Computed values

formula & space group & functional & remark & formation energy [eV/atom] \\
\hline
GaCu2Sr2 & Immm & rSCAN & doubtful: it includes the strain energy of another functional's geometry & -0.2 \\
Cu8Ir & I4/mmm & LDA & doubtful: it includes the strain energy of another functional's geometry & 0.1 \\
AlInSrSe4 & P4/nbm & PBEsol & - & -1.1 \\
InBiSr2S5 & Cmc21 & r²SCAN & - & -1.5 \\
Cs2SCl4IBr & I4mm & r2SCAN+D3(BJ)-ATM+SOC & - & -1.2 \\
Hf4SnO9 & C2 & r2SCAN+rVV10 & - & -3.2 \\
SnSTe & P-6m2 & PBEsol & doubtful: it includes the strain energy of another functional's geometry & 0.0 \\
CaHgBr2 & R-3m & PET-OMat-S (machine-learned potential) & - & -1.6 \\
Bi2Te5 & C2/m & optB86b-vdW & doubtful: it includes the strain energy of another functional's geometry & 0.0 \\
Ag2AuZr & I-4m2 & HSE06 & doubtful: it includes the strain energy of another functional's geometry & -0.2 \\
LiAu3La4 & P4/mmm & vdW-DF3-opt1 & - & -0.6 \\
Pd2SiGe2 & Cm & PBEsol & - & -0.2 \\
Fr2NbSeBr5 & I4mm & r²SCAN & - & -1.6 \\
Pb2SrF6 & Immm & PBEsol & - & -2.9 \\
CdBe3SeTe3 & Amm2 & PBEsol & - & -0.4 \\
InZn2AgSe4 & I-42m & r2SCAN+SOC & doubtful: it includes the strain energy of another functional's geometry & -0.7 \\
Ra2Rb2O3 & C2/m & r²SCAN & - & -1.9 \\
CaC2N2SeS & P-1 & r²SCAN & doubtful: it relaxed to a cell whose proportions differ from the given one's by over 8% & -0.5 \\
Ba2MnO3 & Immm & PBEsol & - & -2.3 \\
Pt4MoNb & Pmmm & vdW-DF3-opt1 & - & -0.6 \\
Fe4Ca2B4ON & Cmmm & PBEsol & - & -0.8 \\
InZn2SrSi & I4mm & WC & doubtful: it includes the strain energy of another functional's geometry & -0.3 \\
InLa3Mg2 & Cmmm & SG4 & - & -0.3 \\
Mg3ZnCl8 & C2 & PBEsol & - & -1.7 \\
Ga3InN4 & Pmm2 & HSE06 & doubtful: it includes the strain energy of another functional's geometry & -0.4 \\
Ag5Zr & Cmmm & r2SCAN+rVV10 & - & 0.1 \\
Au3RbTe2 & P-3m1 & mBEEF & doubtful: it relaxed to a cell whose proportions differ from the given one's by over 8% & -0.5 \\
NbW2C2Si & Cm & PBEsol & - & 0.1 \\
GaAl4P4Sb & R3m & PBEsol+D3(BJ) & doubtful: it includes the strain energy of another functional's geometry & -0.3 \\
La4Al2O & I4/mmm & SevenNet-0 (machine-learned potential) & - & -1.0 \\
CdZn3SeTe3 & Amm2 & r²SCAN & - & -0.6 \\
AgLaSrS3 & C2/m & PET-OMAD-S (machine-learned potential) & - & -1.6 \\